Simulation summary

According to DFT (r2SCAN), a neutral Br vacancy (5-fold site) in RbCu2Br3 (space group Cmcm) (24-atom cell, from the pure elements) has an E_form of 3.58 eV.
At the CAM-B3LYP level, the point defect As_O (site 2 of 3) in MgO (space group Ibam) (1/24 substitution) shows a calculated gap between the highest occupied and lowest unoccupied levels of 4.577 eV, a net spin magnetisation per cell of 1 μB and a maximum local spin moment of 0.407 μB.
At the hybrid DFT (HSE06) level, Al₇Ni₅Ca (space group C2) shows a density of states within about 0.4 eV of the Fermi energy of 0.328 states/eV per atom.
According to PET-MAD-S 1.6 (machine-learned potential), the (010) surface of RbKS (space group Pnma) (9.9 Å film) has a surface energy of 0.33 J m-2.
According to DFT (r2SCAN), In₃Rh₂Ir (space group Cmmm) has an E_f of -0.39 eV atom⁻¹.
According to PBEsol+SOC, Zn₂Au₄Ce (space group I4/mmm) has a net magnetization of 0.06 Bohr magnetons per atom.
At the r2SCAN+D3(BJ) level, a 2D form of InBiTe₃ (space group P2₁/m) (1 layer thick) shows an energy of cleavage of 0.19 J m-2.
At the DFT (r2SCAN) level, the neutral point defect Oᵢ in ZnPdCoSc (space group F4̄3m) (relative to the pure elements, supercell of 32 atoms) shows an E_form of -2.23 eV.
At the optPBE-vdW level, the point defect N_S (site 5 of 8) in V₃MoS₈ (space group P1) (1/16 substitution) shows a density of states within about 0.4 eV of the Fermi energy of 0.494 states/eV per atom, a spin polarization near E_F of -5.38 %, a net spin magnetisation per cell of 2.999 μB and a maximum local spin moment of 0.810 μB.
At the DD-r2SCANH level, the point defect Si_Zn in LiNbO3-type ZnGeO₃ (1/8 substitution) shows a calculated maximum gap around the Fermi energy of 2.929 eV and a calculated gap between the highest occupied and lowest unoccupied levels of 2.929 eV.
According to DFT (PBEsol), the neutral point defect Ag_Ga in GaAgSc (space group P6̄m2) (supercell size: 36 atoms) has a density of states within about 0.4 eV of the Fermi energy of 0.630 states/eV per atom.
According to hybrid DFT (HSE06), a (001) slab of NpS₂ (space group P4/nmm) (thickness t = 7.5 Å) has a net magnetization of 1.26 Bohr magnetons per atom.